DFT results

crystal; space group; system; method; remark; result
Ga3AlN2P2; Cm, No. 8; -; WC; -; volume per atom 15.8 Å³/atom
Si3Ge2Sn; Imm2, No. 44; [100] axis strained uniaxially by -0.8%; DFT-PBEsol; -; "maximum distance from Si to its first-shell neighbors 2.552 Å; ⟨ε_⊥⟩ 0.172 %"
K2SnWO6; Fm-3m; -; DFT-r2SCAN; doubtful; conduction-band effective mass 1.88 m_0
La4Pd3O10; I4/mmm; -; DFT-PBE; doubtful; near-Fermi-level density of states (DOS, window half-width ≈ 0.4 eV) 0.155 states/eV per atom
Ga2In2AsSb3; Pm, No. 6; (100)-plane biaxial strain: -2%; PET-OMat-S+D3(BJ) (machine-learned potential); -; "strain energy E_s 7.922 meV/atom; average in-plane normal stress (+ tensile, − compressive) -2.159 GPa"
Pb2ZrHfO6; Amm2, No. 38; -; DFT-r2SCAN; doubtful; reciprocal of the direction-averaged inverse hole effective mass 0.581 m_0
Pb3Nb2O8; C2, No. 5; -; DFT-PBEsol; doubtful; conduction-band effective mass 1.17 m_0
SnSiTe; P4/nmm, No. 129; (001)-plane biaxial strain: +2.4%; rev-vdW-DF2; doubtful; strain energy E_s 9.446 meV/atom
NbNiGe2Si2; C2, No. 5; -; DFT-PBE; -; E_f 0.01 eV atom⁻¹
TiCrN2; Fd-3m, No. 227; -; DFT-PBEsol; -; volume per atom 8.9 Å³/atom
Ga2PAs; P3m1, No. 156; under +1.5% shear between [11-20] and [1-100]; DFT-PBEsol; without LO-TO splitting; highest phonon wavenumber at q = 0 (without LO–TO splitting) 350 cm-1
alpha-Sn2P2O7; -; -; PBE0@PBE; -; theoretical direct band gap 5.074 eV